HSE06 on r2SCAN geometries run on a-InGaZnO4 at a low density of 5.24 g/cm³, O atom (bonded to 1 In and 2 Ga; 3.92 Å from the defect) at interstitial H (charge +1; as a hydroxyl; nearest metals Ga at 2.4 Å, Ga at 2.5 Å, Zn at 2.9 Å, Zn at 3.1 Å and Ga at 3.2 Å) (remark: such values missed their lab check; a learned potential made the glass) finished: C_Q (e²qQ/h) of ¹⁷O = 5.07 MHz
DFT-r2SCAN run on amorphous 1:1:2 indium-gallium-zinc oxide, O atom (bonded to 1 In, 1 Ga and 2 Zn; 3.54 Å from the defect) at interstitial H (charge -1; as H on metal; nearest metals Zn at 1.7 Å, In at 1.9 Å, Zn at 3.2 Å, Ga at 3.3 Å and Ga at 3.3 Å) (remark: such values missed their lab check; a learned potential made the glass; usually not the lowest form at this charge) finished: C_Q (e²qQ/h) of ¹⁷O = 2.84 MHz, η (EFG) = 0.79
DFT-r2SCAN run on Ga2O3 with an amorphous structure, O atom (bonded to 3 Ga; 3.37 Å from the defect) at an O vacancy holding two H (charge 0; as two H on metals; the missing O was bonded to 4 Ga; nearest metals Ga at 1.8 Å, Ga at 2.1 Å, Ga at 2.2 Å, Ga at 2.3 Å and Ga at 3.2 Å) (remark: such values missed their lab check; a learned potential made the glass) finished: C_Q (e²qQ/h) of ¹⁷O = 5.60 MHz, η (EFG) = 0.38
LAK on r2SCAN geometries run on amorphous GaZnO_x (Ga/Zn = 1/1), O atom (bonded to 2 Ga and 1 Zn at 1.85 to 1.98 Å), no defects, quench #1 (remark: such values missed their lab check; a learned potential made the glass) finished: C_Q (e²qQ/h) of ¹⁷O = -4.96 MHz